Calculated properties

- osarsite (OsAsS) (P21/c): Boltzmann equation in r2SCAN+rVV10 off-diagonal fraction κOD/κL at 300 K (BTE, r2SCAN) 0.27 %, κph anisotropy ratio (max/min, 300 K, r2SCAN-BTE) 1.19, r2SCAN BTE phonon thermal conductivity κph in the direction of poorest heat conduction at 300 K 29.92 W m⁻¹ K⁻¹, mean ratio of phonon line width to phonon frequency at 300 K (DFT-BTE, r2SCAN) 0.23 %, average lattice thermal conductivity at 300 K (r2SCAN+rVV10) 32.9 W m⁻¹ K⁻¹
- vanadium sulfide (VS3) (P21/m): Boltzmann equation in r2SCAN+rVV10 off-diagonal fraction κOD/κL at 300 K (BTE, r2SCAN) 1.80 %, mean ratio of phonon line width to phonon frequency at 300 K (DFT-BTE, r2SCAN) 2.03 %